| Crystal | System | Method | Remark | Result |
|---|---|---|---|---|
| solid GeI4 | molecular crystal, space group Pa-3, 8 formula units per primitive cell, hypothetical packing copied from the Si analogue | rev-vdW-DF2 | - | density 4.612 g/cm³; lattice constant 11.867 Å |
| decomposition of adsorbed SiBr3CH3 to adsorbed SiBr3 and adsorbed CH3 on the W(110) surface | - | r²SCAN+rVV10//rev-vdW-DF2 | the same calculation in rev-vdW-DF2 missed its lab check; the path may rise further; only an estimate, as no saddle converged; further bonds break past the saddle | activation barrier from the adsorbed reactant 0.16 eV; energy of the transition state relative to the gas-phase reactant -0.93 eV |